Formula  Symmetry  Case  Theory  Remark  Result  measured
orthorhombic perovskite BaPbO3  -  +0.5% strain applied along the [100] axis  HSE06@PBE  doubtful: the k-points may have missed a band edge, or a crossing of bands  calculated VBM–CBM gap 0.47 eV  -
NaCl-type CeTe  -  +1.5% (001) biaxial strain, out-of-plane dimension fixed  GGA-PBEsol  -  net magnetic moment μ 0.49 μ_B/atom  -
V2SnPbH2  Pmm2, no. 25  -  r²SCAN  -  DOS within ~0.2 eV of E_F 0.525 states/eV per atom; spin polarisation in the vicinity of the Fermi level 50.05 %; maximum spin magnetic moment on a single atom 1.798 μB  -
Ti2TaRu3  P4/mmm, no. 123  -  PET-OMAD-S (machine-learned potential)  -  lowest Γ-point phonon frequency excluding acoustic modes (imaginary reported as negative) 93.57 cm⁻¹  -
rock salt ZnO  Fm-3m, no. 225  -  HSE06@PBE  -  calculated minimum vertical band gap 3.615 eV  ZnO (P63mc): band gap 3.2 eV (bulk)
CdSnO3  C2/m, no. 12  +1% (010) biaxial strain  LDA  doubtful  harmonic average of the effective mass of holes over crystal directions 2.651 m_e  -
LiAuTe  P63/mmc  -  GGA-PBEsol  -  lattice parameter a 4.621 Å; density 8.055 g/cm3; mean nearest-neighbour (NN) spacing 2.860 Å  -
In2Te5  I4/m, no. 87  -  r²SCAN  without LO-TO splitting  top zone-centre optical mode 192 cm⁻¹  -